Computed values

With r2SCAN, we obtain for Lu2ZnO2I4 in P-4m2 a computed band gap E_g of 3.07 eV.
With r2SCAN, we obtain for tetragonal AgCuGa2Se4 in No. 82 a computed band gap E_g of 0.58 eV.
Calculations on Li5PSe4Cl2 in Amm2 with r2SCAN yield a computed band gap E_g of 1.98 eV.
Calculations on PbAu2Cl8 in I422 with HSE06 yield a computed band gap E_g of 2.23 eV.
Calculations on rhombohedral BiAsTeSe2 in No. 160 with rev-vdW-DF2 yield a computed band gap E_g of 0.05 eV.
Calculations on orthorhombic Te2SeO7 in No. 31 with G0W0 with spin-orbit coupling yield a computed band gap E_g of 5.17 eV.
With r2SCAN, we obtain for tetragonal BaAuPb2Bi in No. 107 a computed band gap E_g of 0.00 eV.
Calculations on LaPd2Pt2Cd4 in I4/mmm with PBEsol yield a computed band gap E_g of 0.00 eV.
Calculations on tetragonal BaAu2O4 in No. 88 with HSE06 yield a computed band gap E_g of 3.10 eV.
Calculations on orthorhombic CuSi3P4 in No. 25 with r2SCAN yield a computed band gap E_g of 0.00 eV.
With r2SCAN, we obtain for cubic ZrCu4Sn in No. 216 a computed band gap E_g of 0.00 eV.
With PBEsol, we obtain for tetragonal BaCaCd in No. 107 a computed band gap E_g of 0.00 eV.